{"compound": "CuInSnS4", "space_group": "Imma", "system": "temperature: 300", "method": "hybrid DFT (HSE06)", "lattice thermal conductivity along the c axis at 300 K (BTE, HSE06) [W m⁻¹ K⁻¹]": 2.59}
{"compound": "HfTi5N6", "space_group": "C2/m, no. 12", "method": "DFT (r2SCAN)", "ρ_calc [g cm⁻³]": 7.03, "ΔE vs. competing phases [meV atom⁻¹]": 21, "energy of cohesion [eV atom⁻¹]": 6.79, "electronic density of states at the Fermi level N(E_F) [per eV per atom]": 0.41}
{"compound": "Al2Ge4O10(O2)", "space_group": "P-1, no. 2", "method": "r²SCAN+rVV10", "ρ_calc [g cm⁻³]": 3.94, "ΔE vs. competing phases [meV atom⁻¹]": 141, "energy of cohesion [eV atom⁻¹]": 5.29}
{"compound": "ErCd4", "space_group": "Imma, no. 74", "system": "(011) surface", "method": "DFT (r2SCAN)", "WF [eV]": 3.99}
{"compound": "CaMgTl", "space_group": "P-62m", "system": "(10-11) surface", "method": "DFT (r2SCAN)", "surface formation energy [J/m2]": 0.76}
{"compound": "Tm5Rh4Ge10", "space_group": "P4/mbm, no. 127", "system": "(101) surface", "method": "DFT (r2SCAN)", "surface formation energy [J/m2]": 1.46}
{"compound": "Ba8HfTi7O24", "space_group": "I4mm, no. 107", "method": "hybrid DFT (HSE06)", "remark": "without LO-TO splitting", "highest optical phonon frequency at Γ [cm^-1]": 824}
{"compound": "MgCoZr(PO4)3", "space_group": "R3c, no. 161", "method": "r²SCAN+U", "ρ_calc [g cm⁻³]": 3.36, "ΔE vs. competing phases [meV atom⁻¹]": 60}
{"compound": "rutile manganese(II) fluoride", "system": "(110) surface", "method": "r²SCAN+U", "valence band maximum below the vacuum level [eV]": 6.11}
{"compound": "Nb2O2(Se2O5)(SeO3)2", "space_group": "Pc, no. 7", "method": "r²SCAN+rVV10", "maximum phonon frequency ω_max at the Gamma point (no NAC) [cm^-1]": 978, "position of the strongest Raman peak between 120 and 400 cm⁻¹ [cm^-1]": 192, "scattering efficiency S of the strongest band at Raman shifts from 120 to 400 cm⁻¹ [10⁻⁹ per cm and steradian]": 564.2, "area of the most intense Raman band in the 120–400 cm⁻¹ range as a percentage of the full-spectrum area [%]": 10, "total Raman scattering efficiency in the 120–400 cm⁻¹ range (excluding LO modes) [10⁻⁹ per cm and steradian]": 2228.6}
{"compound": "Sr2PtZn3", "space_group": "Fmmm, no. 69", "system": "(111) surface", "method": "DFT (r2SCAN)", "surface formation energy [J/m2]": 0.64}
{"compound": "ErGeH", "space_group": "Cmcm, no. 63", "method": "hybrid DFT (HSE06)", "remark": "4f levels left out", "calculated E_gap [eV]": 0.00}
{"compound": "Mn7F16", "space_group": "R-3, no. 148", "method": "r²SCAN+U", "calculated E_gap [eV]": 1.18}
{"compound": "K2Ca2Si2O7", "space_group": "P-31m, no. 162", "method": "DFT (r2SCAN)", "incompressibility [GPa]": 102}
{"compound": "Rb2Cu2SnTe4", "space_group": "C2/c", "method": "DFT (r2SCAN)", "ρ_calc [g cm⁻³]": 5.13, "ΔE vs. competing phases [meV atom⁻¹]": 29, "energy of cohesion [eV atom⁻¹]": 2.98}
{"compound": "Pr2MgFeO6", "space_group": "C2/m, no. 12", "system": "gap: own, wavelength: 193, period: 100, width: 30, height: 150", "method": "r²SCAN, with independent particles", "n_film(193 nm)": 2.54, "extinction coefficient κ of the film at a wavelength of 193 nm": 0.53}
{"compound": "GaSiTe", "space_group": "R-3m, no. 166", "system": "(0001) surface", "method": "r²SCAN+rVV10", "surface formation energy [J/m2]": 0.13}
{"compound": "K2Zn6O7", "space_group": "P4_2/mnm, no. 136", "method": "r²SCANh", "calculated smallest valence-to-conduction band separation at the same k-point [eV]": 2.30, "ρ_calc [g cm⁻³]": 5.00, "ΔE vs. competing phases [meV atom⁻¹]": 6}
{"compound": "MgZn7Se8", "space_group": "F-43m, no. 216", "method": "HSE06 with spin-orbit coupling where it matters, at 300 K", "HSE06 hole DOS mass [m0]": 1.10}
{"compound": "antifluorite sodium oxide", "method": "DFT (r2SCAN)", "rigidity modulus [GPa]": 35, "modulus of elasticity [GPa]": 85}
{"compound": "MgZr4N5", "space_group": "I4/m, no. 87", "method": "r²SCAN, from the Fermi surface", "average plasma frequency ω_p [eV]": 5.74}
{"compound": "La2CoGaO6", "space_group": "R-3", "method": "DFT (r2SCAN)", "ε(0)": 24.6}
{"compound": "HfTiInN", "space_group": "P-3m1, no. 164", "method": "DFT (r2SCAN)", "volume per atom [Å3/atom]": 15.6}
{"compound": "Cu2TiSe3", "space_group": "C2/m, no. 12", "method": "r²SCAN+rVV10", "rigidity modulus [GPa]": 31, "modulus of elasticity [GPa]": 80}